Computed values

| Compound | Space group | Functional | Result |
|---|---|---|---|
| BaGe4O9 | C2 | HSE06 | calculated smallest direct gap 4.87 eV; calculated electronic band gap E_g with SOC included 4.87 eV |
| La3FeO6 | Cmc21 | HSE06 | calculated smallest direct gap 4.78 eV; volumetric mass density 5.98 g/cc; signed distance to the hull of all other phases (positive above) -5 meV per atom |
| Cs2K2Mg3F10 | I4/mmm | HSE06 | calculated smallest direct gap 8.83 eV |
| RbBa2AgHg2Se2S2F2 | C2/m | r2SCAN | calculated smallest direct gap 1.86 eV |
| KIr(SO4)2 | C2/m | HSE06 | calculated smallest direct gap 3.78 eV; calculated electronic band gap E_g with SOC included 3.76 eV; volumetric mass density 4.21 g/cc; signed distance to the hull of all other phases (positive above) -27 meV per atom |
| AuAl3As2Te2 | P-4m2 | r2SCAN+rVV10 | calculated smallest direct gap 0.91 eV |
| Rb6Mo2O9 | Fm-3m | HSE06 | calculated smallest direct gap 2.97 eV |
| LiZnScO3 | Pnma | HSE06 | calculated smallest direct gap 4.89 eV |
| Cs2NaYH6 | Fm-3m | HSE06 | calculated smallest direct gap 4.00 eV; calculated electronic band gap E_g with SOC included 3.92 eV |
| ZrSn3O8 | Pmmm | HSE06 | calculated smallest direct gap 3.14 eV; calculated electronic band gap E_g with SOC included 3.14 eV |
| Rb2ZnBeFeTe4 | C2/c | HSE06 | calculated smallest direct gap 1.82 eV |
| Ti2VO6 | C2/m | HSE06 | calculated smallest direct gap 2.73 eV |